compound, space group, system, measured, method, remark, result
Br6Fr2InSc, No. 225, "zinc incorporated on the indium sublattice (Zn_In), 1/4 substitution", -, DFT-PBEsol, doubtful, substitution energy E_sub 1.29 eV
Ca3Hf2N6Ta(100) surface, No. 12, 20.8 Å thick layer, -, DFT-HSE06, -, calculated electronic band gap 0.00 eV
Ag3Cu4, No. 146, "neutral copper vacancy (V_Cu) (site 1 of 2), 28-atom simulation cell", -, DFT-r2SCAN, -, density of states within about 0.4 eV of the Fermi energy 0.278 states/eV per atom
KScSe2, R-3m, "neutral H interstitial, 28-atom cell, from the pure elements", -, PET-MAD-S 1.6 (machine-learned potential), -, E_f 1.73 eV
high-pressure clinoenstatite (MgO3Si), -, "antimony incorporated on the silicon sublattice (Sb_Si), 25% Sb doping", -, DFT-r2SCAN, -, length of lattice vector a 9.413 Å; b-axis lattice constant 9.041 Å; c-axis lattice parameter 5.212 Å; average nearest-neighbor distance at the 4-coordinate dopant site 2.002 Å; relative variation of the volume per atom 6.786 %
Ga6Al2N3As5, P1, "O substituting for N (site 2 of 3), 1 in 6", -, DFT-HSE06, doubtful: it includes the strain energy of another functional's geometry, substitution energy E_sub -2.18 eV
ZrSn2Te2Se4, Cm, -, -, r2SCAN+D3(BJ), -, calculated electronic band gap 0.00 eV
Li2Tl, No. 63, "indium incorporated on the thallium sublattice (In_Tl), 1/12 substitution", -, DFT-HSE06, doubtful: it includes the strain energy of another functional's geometry, substitution energy E_sub -0.16 eV
Ta6PtSn, Pm-3, "neutral Sn-on-Pt antisite, 32-atom cell, from the pure elements", -, DFT-r2SCAN, -, E_f 1.08 eV
Mg2Pt3Zr, No. 164, "neutral platinum vacancy (V_Pt) (next to 5 Mg and 3 Zr), 36-atom simulation cell", -, DFT-r2SCAN, -, density of states within about 0.4 eV of the Fermi energy 0.452 states/eV per atom
LaSb, -, "film with its surfaces parallel to the (110) planes, film thickness ~15 Å", -, DFT-HSE06, doubtful, electron work function 3.52 eV
C2InSbV4, No. 187, "tantalum incorporated on the vanadium sublattice (Ta_V) (site 2 of 2), 1/16 substitution", -, DFT-PBEsol, -, substitution energy E_sub -0.04 eV
Al3Pd5, No. 193, "neutral palladium vacancy (V_Pd) (15-fold site), 32-site supercell, μ_Al at the Al-rich limit", -, DFT-PBEsol, -, E_f 0.42 eV
Al2Ga2P3Sb, No. 6, "mercury incorporated on the gallium sublattice (Hg_Ga) (next to 3 P and 1 Sb), 1/8 substitution", -, PBEsol+D3(BJ), doubtful: it includes the strain energy of another functional's geometry, substitution energy E_sub 1.39 eV
rock-salt NbC, Fm-3m, "Pt substituting for Nb, 1 in 27", -, DFT-HSE06, -, density of states within about 0.4 eV of the Fermi energy 0.312 states/eV per atom
BaCaCuBiO5, P4mm, "N substituting for O (4-fold site), 1 in 20", -, DFT-HSE06, doubtful: it includes the strain energy of another functional's geometry, substitution energy E_sub 3.75 eV
Ca2O4Sn, No. 55, "arsenic incorporated on the tin sublattice (As_Sn), 1/4 substitution", -, DFT-HSE06, doubtful: it includes the strain energy of another functional's geometry, substitution energy E_sub 3.15 eV
BiF3, Pnma, "(100) surface, 16.3 Å film", -, r2SCAN+D4, -, surface energy γ 0.66 J m-2
AlB2Ga2P5(010) surface, No. 8, 3.5 Å thick layer, -, DFT (LDA), doubtful: it includes the strain energy of another functional's geometry, surface energy γ 0.85 J m-2
KO3PdSm, No. 12, -, -, PBEsol+SOC, -, highest spin magnetic moment among all atomic sites 4.993 μ_B; largest magnitude of the atomic orbital moment μL 2.006 μ_B
Bi3ScSe6, No. 11, -, -, PET-OMAD-S (machine-learned potential), -, volume per atom 26.7 Å3/atom
Fe4GaV3, No. 47, -, -, DFT-PBEsol, -, net magnetization 0.16 μB per atom
Au2CsRb, No. 225, -, -, DFT-HSE06, -, calculated largest eigenvalue gap in the neighborhood of the Fermi level 0.967 eV; calculated ε(lowest unoccupied) − ε(highest occupied) 0.967 eV
La2O3, No. 148, "strontium incorporated on the lanthanum sublattice (Sr_La) (site 2 of 3), 1/12 substitution", -, PET-OMat-S (machine-learned potential), -, substitution energy E_sub 3.36 eV
AgLa3S7Sn, No. 173, "selenium incorporated on the sulfur sublattice (Se_S) (site 2 of 3), 1/14 substitution", -, DFT-HSE06, -, length of lattice vector a 10.48 Å; c-axis lattice parameter 6.075 Å; mean shortest interatomic distance from the doping site 2.518 Å; relative variation of the volume per atom 0.814 %
tetragonal HfO3Sr, No. 140, "titanium incorporated on the strontium sublattice (Ti_Sr), 1/8 substitution", "undoped HfO3Sr (cubic perovskite, Pm-3m): band gap 6.1 eV", DFT-HSE06, -, calculated largest eigenvalue gap in the neighborhood of the Fermi level 2.656 eV; calculated ε(lowest unoccupied) − ε(highest occupied) 2.598 eV; total spin magnetic moment of the cell 2 μ_B; highest spin magnetic moment among all atomic sites 1.670 μ_B
Nb2Ru5Ti3(101) surface, No. 123, 12.0 Å thick layer, -, r2SCAN+SOC, -, density of states within about 0.2 eV of the Fermi energy 0.392 states/eV per atom
LaRuIrGa2, I-4m2, "(100) surface, 4.4 Å film", -, DFT-r2SCAN, doubtful: it includes the strain energy of another functional's geometry, surface energy γ 1.59 J m-2
MoSiC2, P-4m2, "Cr substituting for Mo, 25% Cr", -, DFT (LDA), -, density of states within about 0.4 eV of the Fermi energy 0.595 states/eV per atom; spin polarisation near the Fermi level -0.33 %; total spin magnetic moment of the cell 2.444 μ_B; highest spin magnetic moment among all atomic sites 1.833 μ_B
C2NbTa(101) surface, No. 141, 8.0 Å thick layer, -, DFT-PBEsol, -, density of states within about 0.2 eV of the Fermi energy 0.373 states/eV per atom
In3LaMgSr3, No. 160, -, -, DFT-PBEsol, -, "density of states within about 0.4 eV of the Fermi energy 0.691 states/eV per atom; energy of mixing ΔE_mix (reference states: La4MgIn3 and Sr4MgIn3, both in space group R-3m) 14.98 meV per atom"
BiGaO3, Pcca, "As substituting for Bi, 1 in 8", -, SevenNet-0 (machine-learned potential), -, substitution energy E_sub 0.66 eV